Calculated properties

According to harmonic transition-state theory on RPBE//rev-vdW-DF2, the reaction NH3* → NH2* + H* on Ir(111) precovered with 1.9 hfac per nm² (1.61 nm² cell, hfac: hexafluoroacetylacetonate) (remark: the layer rearranges into a higher form than its reference, and a lower one may exist) has a log10 of the backward rate constant in s⁻¹ (300 °C, per site at unit coverages) of 7.6. At the DFT-r2SCAN level, a Ga atom (bonded to 4 O; 3.85 Å from the defect) (the lower in shift of 2 such) at an O vacancy (charge +2; the missing O was bonded to 1 Ga and 3 Zn; nearest metals Ga at 2.1 Å, Zn at 2.7 Å, Zn at 2.8 Å, Zn at 2.9 Å and Ga at 3.2 Å) in a-GaZnO (Ga:Zn = 1:1) (remark: not checked against measurements; a learned potential made the glass; includes a lasting rearrangement of the glass; without the cell's charged background, about 0.2 eV higher per unit of positive charge; with the core hole its sign may differ) shows an initial-state Ga 1s binding-energy shift (relative to its element's mean in the defect-free film) of -0.16 eV and an initial-state Ga 1s binding-energy shift (relative to the same atom without the defect) of -0.18 eV. At the DFT-r2SCAN level, GaAs:Mn (F-43m, N_Mn = 6.9×10²⁰ cm⁻³, 3.12% of Ga sites) (periodic array of neutral dopants, at the undoped r2SCAN lattice, site symmetry -43m, no spin-orbit coupling) (remark: the same calculation in HSE06 missed its lab check) shows a calculated change in the band gap on doping (between the host-like band edges) of -0.017 eV. According to DFT-r2SCAN, a Ga atom (bonded to 4 O; 3.10 Å from the defect) at an O vacancy with one H 3.7 Å away (charge -1; as H on metal; the missing O was bonded to 1 In and 2 Ga; the metals nearest to the vacant site are In at 1.5 Å, In at 2.0 Å, In at 2.4 Å, In at 3.3 Å and Ga at 3.3 Å) in a-InGaO (In:Ga = 1:1) (remark: not checked against measurements; a learned potential made the glass; it may ionize in a larger cell; metals trap two of the electrons, and in HSE06 such forms are almost never as stable as charge +1; without the cell's charged background, about 0.2 eV higher per unit of positive charge; with the core hole its sign may differ) has an initial-state Ga 1s binding-energy shift (relative to its element's mean in the defect-free film) of -0.10 eV and an initial-state Ga 1s binding-energy shift (relative to the same atom without the defect) of 0.01 eV. According to transition-state theory on HSE06-D3(BJ)//r²SCAN+rVV10, the etch step *TiCl2 + HCl(g) → *TiCl2-Cl + H (on 1 O) (HCl splitting its H-Cl bond; once the site has reacted with 2 HCl) on bare anatase TiO2(001) (1.28 nm² cell) (remark: not checked against measurements; the reference surface relaxed to a lower form; the surface is metastable, as it has a lower form) has a log10 of the rate of crossing the barrier in s⁻¹ (from the gas at 1 Torr, per free site, 250 °C) of 4.6, a log10 of the rate of crossing the barrier in s⁻¹ (from the gas at 1 Torr, per free site, 600 °C) of 3.9, a log10 of the rate constant of crossing the barrier in s⁻¹ (from the adsorbed state, 25 °C) of 11.4, a log10 of the rate constant of crossing the barrier in s⁻¹ (from the adsorbed state, 250 °C) of 11.6 and a log10 of the rate constant of crossing the barrier in s⁻¹ (from the adsorbed state, 600 °C) of 11.6. At the DFT-r2SCAN level, one excess Mo atom in hydrogenated a-SiN at 20 at.% H (charge +1, mean over cells' lowest sites) (remark: the glass is a bond-switching model) shows a net spin moment of 2.5 μB. At the r²SCAN + T-matrix and Boltzmann transport level, Mg on C's site in 3C-SiC (F-43m) (charge +1, 1 unpaired electron, Mg relaxed off the site, like an interstitial beside a vacancy, no free-carrier scattering, 1e20 defects/cm³) (remark: this method missed its lab check on dopants that give free carriers; the defect's scattering is probably a little low; leaves out scattering by the defect's spin or reorientation; may not be converged in the phonon mesh; rough, as its electronic state depends on the k-points) shows a lattice thermal conductivity at 300 K (with only the defect's force-constant change) of 149 W/(m K). At the HSE06 + one-dimensional multiphonon theory level, Ge on Y's site in cubic Y2O3 (Ia-3) (on the Y site with 6 O neighbours at a mean 2.28 Å, net spin 0 μB at charge -1 and 1 μB at charge -2, in a metastable form at charge -1) (remark: one vibration describes it poorly; such values missed their lab check badly, and real capture can be far faster) shows a direct multiphonon capture cross-section at 300 K (electron capture at charge -1) of 1.2e-19 cm², a direct multiphonon capture cross-section at 150 K (electron capture at charge -1) of 9.1e-22 cm², a direct multiphonon capture cross-section at 450 K (electron capture at charge -1) of 9.6e-19 cm², a direct multiphonon capture coefficient at 300 K (electron capture at charge -1) of 2e-12 cm³/s and an activation energy of the capture cross-section near 300 K (electron capture at charge -1) of 0.15 eV. According to DFT-HSE06, Ni incorporated on the Al sublattice (NiAl) in wurtzite AlN (P6_3mc, hexagonal) (charge -2, spin 1/2, about Cs symmetry, nucleus: Ni with 4 N at 2.06 to 2.18 Å, part of the defect and with the most spin) (remark: transition-metal guests' couplings missed their lab check; much of the isotropic part may be the PAW potential's error; the orbital term is left out, and may be large) has an isotropic ⁶¹Ni hyperfine coupling a of 56.4 MHz. At the DFT-r2SCAN level, F-43m InP with [Hg_In] = 1.2×10²¹ cm⁻³ (6.25% of In sites) (periodic array of neutral dopants, at the undoped r2SCAN+rVV10 lattice) (remark: not checked against measurements) shows a mean linear lattice strain if the cell were freed of -0.064 %, a linear lattice strain per dopant density of -0.52 Å³ and a calculated change in the band gap from the dopants' lattice strain alone of 0.011 eV. At the harmonic transition-state theory on RPBE//rev-vdW-DF2 level, the reaction NiCp(NO)* → Ni(NO)* + (Cp)* on Ni/Si-terminated NiSi(111) precovered with 1.9 (Cp) per nm² (1.54 nm² cell) (remark: the surface itself rearranges; only an estimate, as no saddle converged; may be too fast, as any rise to the separated fragments isn't counted) shows a log10 of the forward rate constant in s⁻¹ (200 °C) of -3.2, a log10 of the forward rate constant in s⁻¹ (300 °C) of -0.4, a log10 of the forward rate constant in s⁻¹ (400 °C) of 1.5 and a log10 of the reaction probability per collision from the gas (300 °C, if the layer doesn't block it) of -9.1. According to DFT-r2SCAN, an added N atom (bonded to 3 Al at 1.81 to 1.90 Å and 1 Ti at 2.06 Å; 2.1 Å into the amorphous Al2O3 from the electrode's outer plane) at N on O's site (2.1 Å into the amorphous Al2O3 from the electrode's outer plane) in a stack of amorphous Al2O3 between TiN(001) electrodes (remark: one small model of the interface; the stack has a lower, rebuilt form) has a Bader charge of N (ground state) of -2.27 e and a gain of electrons on the atom with a core hole (in the bands within about 1 eV of the Fermi level) of -0.01. At the r²SCAN on r²SCAN+rVV10 geometries level, the reaction In-O + NH3 → In-NH2 + H-O of one molecule with one In-O bond in amorphous In2O3 (at one 2.21 Å bond picked for a low transition state, with the attacked In bonded to 5 O, and the leaving O to 4 In at angles of 86°, 94° and 146° to the bond) (remark: not checked against measurements; a learned potential made the glass; other bonds change too; the search is unsure in glasses with a metal; counted from a lower form of the glass) shows an energy of the molecule beside the bond before it reacts (relative to the free gas and the empty glass) of 0.72 eV. At the DFT-r2SCAN level, a vacancy–Y defect pair (VO–YHf) in hafnon (HfSiO4) (charge +1, atom: Hf with 7 O at 2.05 to 2.38 Å, 2.4 Å from the defect) shows a Bader charge of Hf (ground state) of 2.72 e and a change in the Bader charge of Hf (from the perfect crystal) of -0.02 e. According to LAK ΔSCF on r²SCAN geometries, an O atom (bonded to 2 W at 2.08 to 2.23 Å, 1 Hf at 2.17 Å and 1 La at 2.79 Å; bonded to the added La; 1.7 Å into the monoclinic HfO2(010) from the electrode's outer plane) at La on Hf's site (2.7 Å into the monoclinic HfO2(010) from the electrode's outer plane) in a stack of W(110)/m-HfO2(010)/W(110) (+5.6 O/nm²) (remark: atoms' shifts narrowly missed their lab check; one small model of the interface; includes a wider rearrangement of the stack; atoms move off their sites) has a core-level O 1s binding-energy shift (relative to the same atom without the defect) of -0.58 eV. According to r²SCAN+rVV10, the band of the wag of GeH2 bonded to two Si (mixed with the twist of GeH2 bonded to two Si; one mode per cell) at the reacting site before the step H* + H* → H2(g) (with both atoms from the first of two neighbouring top atoms that aren't dimerised (SiH-H and GeH-H); each site atom also has an outer H) on H-covered Si(001)-2×1 (2.4 nm² cell) (remark: not checked against measurements) has an infrared intensity (per cell, field normal to the surface) of 0.0 km/mol.